DFT results

Task: estimate the ωB97M-V/SMD//B3LYP-D4 result for the aqueous cleavage of the Si-N bond of Si(OPO(OH)2)(OH)2-NHSiH3 (a cluster model of nitride in phosphoric acid) by HF with H3O⁺ (3 further explicit waters, etchant at 1 mol/L, its parts already together, associative path) (remark: this method missed its lab check; the change with temperature is unreliable; ωB97M-V's Si-N barriers are far below those from measured etch rates).
Answer: Gibbs energy barrier at 80 °C (largest rise from the reactants or any minimum reached first) 15.7 kJ/mol and log10 of the Eyring rate per bond in s⁻¹ (80 °C, 1 mol/L of preassociated etchant) 10.5

Q: What does ωB97M-V/SMD//B3LYP-D4 give for the aqueous cleavage of the Si-O bond of Si(CH3)2-O in the ring Si(CH3)2O(SiH2O)2 (a cluster model of a low-k organosilicate) by HF (3 further explicit waters, etchant at 1 mol/L, associative path) (remark: this method missed its lab check; the change with temperature is unreliable)?
A: The Gibbs energy barrier at 80 °C (largest rise from the reactants or any minimum reached first) is 101.3 kJ/mol and the log10 of the Eyring rate per bond in s⁻¹ (80 °C, 1 mol/L of etchant) is -2.1.

Task: estimate the ωB97M-V/SMD//B3LYP-D4 result for the breaking of the Si-O bond in a cluster model of SiO2, Si(OH)3-OSi(OH)3, on reaction with F⁻ in the aqueous phase (4 further explicit waters, etchant at 1 mol/L, associative path) (remark: this method missed its lab check; the change with temperature is unreliable).
Answer: Gibbs energy barrier at 80 °C (largest rise from the reactants or any minimum reached first) 59.0 kJ/mol and log10 of the Eyring rate per bond in s⁻¹ (80 °C, 1 mol/L of etchant) 4.1

Task: estimate the ωB97M-V/SMD//B3LYP-D4 result for the aqueous cleavage of the In-O bond of In(OH)2(H2O)-OGa(OH)2(H2O) (a cluster model of an oxide of In, Ga, Zn or Sn, such as IGZO or ITO) by oxalic acid (3 further explicit waters, etchant at 1 mol/L, a path on which the metal first binds the new group) (remark: this method missed its lab check; the change with temperature is unreliable; the metal has fewer neighbors than in many solids, so may react far more easily than its film; the metal may hold too few waters; ωB97M-V's barriers on metals are below measured ones; forms with a further bridge, which can be much lower, were left out).
Answer: Gibbs energy barrier at 80 °C (largest rise from the reactants or any minimum reached first) 73.5 kJ/mol and log10 of the Eyring rate per bond in s⁻¹ (80 °C, 1 mol/L of etchant) 2.0